ordered Hg0.5Zn0.5S, thin (11-20)-oriented layer, ≈8-Å-thick layer with the outermost S substituted by Te, indices in the ordered crystal's lattice basis
functional: MS-B86bl
ionization potential: 5.36 eV